First-principles data

crystal	space group	case	functional	calculated band gap [eV]	measured
Pt1 Sn1 Zn1	F-43m	-	PBE	0.0	-
Al2 Hf1 O5	P2/m	-	HSE06	5.0	-
Ni1 P4 Ru1	P21	-	HSE06	0.5	-
TlCuO2	Cmcm	-	HSE06	1.5	-
Tl2HfBr6	Fm-3m	-	HSE06	4.1	-
As2 Ba1 K2 Sr1	R3m	-	HSE06	1.6	-
Bi1 F6 In1	R-3	-	HSE06	5.8	-
Ba2Ca2P2O	I4/mmm	-	G0W0 with spin-orbit coupling	1.4	-
KC4N3	R-3c	-	HSE06	5.1	-
Ba1 In2	Imma	-	PBEsol	0.0	-
Mo1 Se1 Ta1	P4/nmm	spin-paired calculation	r2SCAN+D4	0.0	-
Cs1 H1	P63/mmc	-	DD-RSH-CAM with spin-orbit coupling	4.5	Cs1 H1 (Fm-3m): band gap 4.4 eV (at zero pressure)
Cl5 In1 Sn2	I4/mcm	-	HSE06	3.7	-
Ag2 Al2 Hg1 Se5	C2	-	HSE06	1.7	-
Mo2Al3B10	C2/m	-	r²SCAN	0.0	-
Ru1 Si3 Tc1 Y3	Cmc21	-	r²SCAN	0.0	-